DFT results

Formula, Space group, Case, Method, Remark, Result
bare Rh(111), -, "reaction SiH2Cl* → SiH2* + Cl* (further dissociation; following SiH2Cl2 → SiH2Cl* + Cl*; the grafted Si is bonded to three Rh of the surface), 0.99 nm² cell", r2SCAN+rVV10, not checked against measurements; r2SCAN+rVV10's magnetism here may be an artefact, "net energy change on reaction, ΔE -0.58 eV"
reaction RuO₂(OH)(g) + e⁻ → RuO₂(g) + OH⁺(g) + 2e⁻, -, -, ωB97M-V//ωB97X-D3(BJ), not checked against measurements, thermochemical threshold at 0 K 15.99 eV
In₂O₃ in the amorphous state, -, "In atom (neighbours O at 2.05, 2.11, 2.16 and 2.28 Å; H at 1.88 Å; nearest metal In at 3.10 Å; 1.88 Å from the defect) at an O vacancy holding one H (charge +1; as H on metal; the missing O was bonded to 4 In; nearest metals In at 2.2 Å, In at 2.2 Å, In at 2.4 Å, In at 2.6 Å and In at 3.6 Å)", r2SCAN ΔSCF, "not checked against measurements; a learned potential made the glass; includes a lasting rearrangement of the glass; without the cell's charged background, about 0.2 eV higher per unit of positive charge", In 3d core-level shift (CLS) from the mean In binding energy in the pristine film 0.01 eV
BPSG with an atomic ratio B:P:Si = 3:2:14 (modeled as Si₂₈B₆P₄O₇₅), -, "one NH3 molecule, lowest-energy solute site in one amorphous cell, centred 2.04 Å from the nearest atom of the solute-free host, minimum solute–host separation r(N–B) = 1.61 Å", PBE0-D3(BJ) on r2SCAN+rVV10 geometries, not checked against measurements; the glass is a bond-switching model, "solution energy E_sol (gas-phase reference, negative = bound) -1.51 eV"
WN, Pm3̄m, "migration of the fluorine interstitial, at the energy minimum F displaces one N atom and sits on its lattice site", PBEsol on rescaled r2SCAN geometries, "not checked against measurements; the lowest interstitial has a host atom off its site, which may take a high barrier to reach; in the undisturbed crystal it would dissolve less, bind to vacancies much more strongly and perhaps move faster; a lower path may have been missed; reaching this path from the most stable site may cost more", activation barrier for 3D migration neglecting zero-point vibrational energy 4.39 eV; energy barrier to diffusion in 3D with zero-point vibrational energy from r2SCAN 4.41 eV
pair of neutral Rh and Bi atoms in vacuum, -, "lowest-energy electronic solution found, vs. two non-interacting atoms", scalar-relativistic MP2, not checked against measurements, interatomic potential at 1 Å 317.9 eV; interatomic potential at 1.1 Å 205.9 eV
acac ligand loss from AlH₂(acac)* to give AlH₂* and acac* on RhAl(110) with Al/Rh termination, -, acac: acetylacetonate, rev-vdW-DF2, "this method missed its lab check; the barrier may be too low, as DFT didn't follow the whole path", "intrinsic activation energy of the surface step, from the adsorbed reactant 3.66 eV; Ea,app (from the gas-phase reactant) 0.46 eV"
a-InGaZnO₄ (cooling rate 3 K/ps), -, "11 O atoms (those within 4 Å of the defect) at an O vacancy (charge +2; the missing O was bonded to 3 In; nearest metals In at 2.3 Å, In at 2.6 Å, In at 2.7 Å, Ga at 2.8 Å and Ga at 3.1 Å)", r2SCAN meta-GGA, "not checked against measurements; a learned potential made the glass; without the cell's charged background, about 0.2 eV higher per unit of positive charge", mean initial-state O 1s core-level shift (CLS) in binding energy vs. the same atoms without the defect 0.31 eV
gaseous Rh(MeCp)(CO)2⁺, -, "doublet, cation of: dicarbonyl(methylcyclopentadienyl)rhodium", ωB97X-D3(BJ), -, q_Hirshfeld(Rh) 0.37 e; Hirshfeld partial charge of the methylcyclopentadienyl (MeCp) ligand 0.40 e; Hirshfeld charge on each CO ligand 0.12 e; integrated spin density on the Rh atom (Hirshfeld partitioning) 0.53; methylcyclopentadienyl Hirshfeld spin population 0.36; Hirshfeld spin population on each CO ligand 0.06
sublimation 1/2 Cu2(C7H12N3)2(s) → CuC7H12N3(g) (C7H12N3 has SMILES C1CN=C2[N-]CCCN2C1), -, "P21/c phase, molecular solid, 2 formula units in each primitive cell", r2SCAN+rVV10//rev-vdW-DF2, the same calculation in rev-vdW-DF2 missed its lab check on differences between like compounds, static sublimation energy without vibrational contributions 334.8 kJ/mol; molar enthalpy of sublimation at T = 298 K 328.4 kJ/mol
O-deficient site (V_O) with added N close to the a-HfO₂/a-InGaZn₄O₇ interface, -, "in the amorphous InGaZn₄O₇, 0.9 Å away from interface 2", HSE06 hybrid DFT, one site in one model; this method missed its lab check, "isotropic HFCC (14N) of the atom with the largest spin population, charge state 0 22.6 MHz"
the reaction SiH3SiH2* → SiH3* + SiH2* on Cu(111), -, -, r2SCAN+rVV10//rev-vdW-DF2, not checked against measurements, reaction energy for separately adsorbed reactants and products 0.02 eV
"hydroxylated (1̄11) surface of monoclinic ZrO₂, with 4.5 bridging OH groups per nm²", -, "reaction AcOH → OAc* + H* (by O-H scission; AcOH = acetic acid), 1.33 nm² periodic slab model", HSE06-D3(BJ)//r2SCAN+rVV10, not checked against measurements, "ΔE, separated reactants → adsorbed products -1.54 eV"
Ir(111) surface with a 1/4 ML (2×2) oxygen overlayer in fcc hollow sites, -, "surface Ir atom (bonded to 9 Ir, and to N of the adsorbate; 1.0 Å below the adsorbate-free surface's top heavy atom; one of 2 alike) beside intact adsorbed Sn(NMe2)4, surface coverage 0.98 nm⁻²", RPBE ΔSCF on r2SCAN+rVV10 geometries, "its lab check passed, but had no case like this; partly dissociated, with a bond stretched by over 18%", BE(Ir 4f7/2) relative to the Fermi edge with single-line experimental calibration 60.46 eV; XPS chemical shift of Ir 4f7/2 from the substrate component -0.35 eV
"O-covered Mo(110) (0.50 ML, threefold sites, 2×1)", -, "C atom (in CH3; bonded to 3 H, and to 3 Mo of the surface) of reacted InMe3 (split into CH3In (on Mo) and 2 × CH3 (on Mo)), surface coverage 0.89 nm⁻²", r2SCAN ΔSCF on r2SCAN+rVV10 geometries, not checked against measurements; other products may be lower, "C 1s CLS (ref.: C bonded to 3 H and In in InMe3 gas, WF of adsorbate-free surface added) -0.29 eV; initial-state part of the C 1s shift (relative to C bonded to 3 H and In in gaseous InMe3, after adding the adsorbate-free surface's work function) 2.38 eV; final-state (screening) part of the C 1s shift (relative to C bonded to 3 H and In in gaseous InMe3, after adding the adsorbate-free surface's work function) -2.67 eV"
gas-phase reaction Sb(OSiMe3)3 → Sb(OSiMe3)2 + OSiMe3, -, -, a collision-limit estimate on ωB97M(2)//PBE0-D3(BJ), not checked against measurements, "maximum possible log10 k∞ at 200 °C, k∞ in s⁻¹ -24.0; maximum possible log10 k∞ at 300 °C, k∞ in s⁻¹ -16.1; maximum possible log10 k∞ at 400 °C, k∞ in s⁻¹ -10.6"
a-In-Zn-O (cation ratio In:Zn = 2:1), -, "O atom (bonded to 3 In; 3.70 Å from the defect) at an O vacancy holding one H (charge +1; as H on metal; the missing O was bonded to 4 In; nearest metals In at 2.1 Å, In at 2.2 Å, In at 2.6 Å, In at 3.0 Å and In at 3.5 Å)", LAK on r2SCAN geometries, such values missed their lab check; a learned potential made the glass, C_Q (e²qQ/h) of ¹⁷O 2.14 MHz
Ru(0001) (clean surface), -, "W atom (in Cl3W; bonded to 3 Cl, and to 3 Ru of the surface) of reacted WCl5 (split into Cl3W (on Ru) and 2 × Cl (on Ru)), surface coverage 0.99 nm⁻²", PBEsol ΔSCF on r2SCAN+rVV10 geometries, not checked against measurements; other products may be lower; less sure for a transition metal in a compound, "ΔEB(W 4f7/2) relative to W bound to 6 F in WF₆(g), with the adsorbate-free work function φ added to the Fermi-referenced EB -8.01 eV"
pristine (0001) facet of α-phase Al₂O₃, -, "F atom (bonded to Mo; F-Mo 1.83 Å; one of 3 alike) of intact adsorbed MoF6, surface coverage 0.73 nm⁻²", r2SCAN+rVV10, "partly dissociated, with a bond stretched by over 18%; at best metastable, as a reacted form is lower; a bond of the surface opens", height above the topmost non-hydrogen atom of the adsorbate-free surface 2.9 Å
"initially bare amorphous HfO2, after replacing 0.8 O per nm² by 2 Cl each", -, 1.20 nm² cell, r2SCAN+rVV10, from a provisional projection; one patch of a glass that a learned potential made, "initial mean ICOHP of intact Hf–O backbonds, surface Hf later bonded to 1 added Cl -4.65 eV; avg. ICOHP (Hf–O back bonds, intact), after modification, surface Hf bound to 1 added Cl -4.78 eV"
"(Al, Nb) co-doped monoclinic HfO₂ (P21/c) with 6.25% Al and 6.25% Nb on the cation sites", -, "epitaxial constraint: polar phase (001), biaxial strain 0%, orientation of lowest energy for this phase, 1 SQS, Hf₂₈Al₂Nb₂O₆₄", DFT-LDA, not checked against measurements, calculated E_gap (counting any defect levels) 3.15 eV
HfSiO4, I41/amd, "vacancy of O next to interstitial H, charge 0, spin 1/2, about Cs symmetry, nucleus: Hf with 7 O at 2.10 to 2.31 Å and 1 H at 2.33 Å, 3.66 Å from the atom with the most spin", PBEsol on HSE06 geometries, "hardly checked against measurements for such a metal; this charge is never the stable one; the orbital term is left out, and may be large; the isotropic part lacks core polarization", A_iso(¹⁷⁷Hf) 91.6 MHz; ¹⁷⁷Hf dipolar HFC A_dip (A∥ = A_iso + 2A_dip) 9.70 MHz
charge-compensated Y-doped tetragonal Hf₀.₅Zr₀.₅O₂ (P42/nmc) with Y on 12.5% of cation sites and vacancies on 3.12% of O sites, -, "epitaxial constraint: polar phase (111), biaxial strain 0%, orientation of lowest energy for this phase, 1 SQS, Hf₁₄Zr₁₄Y₄O₆₂", r2SCAN+rVV10, "the tetragonal cell is distorted, and is tetragonal only on average", effective coordination number (ECN) of O 3.5; average length of bonds to O 2.163 Å
Si(100)-(2×1):F with one F on each dimer atom, -, "etch step (*Ge)2(*GeF)SiF + HF(g) → (*Ge)2SiF2 + *GeHF (HF breaking the Si-Ge dimer bond; Ge in place of three of the site's Si neighbours), in-plane supercell area: 1.18 nm2", rev-vdW-DF2//r2SCAN+rVV10, not checked against measurements, energy of adsorption before the reaction step (negative if bound) -0.38 eV; reaction energy ΔEr from the isolated reactants to the product -1.44 eV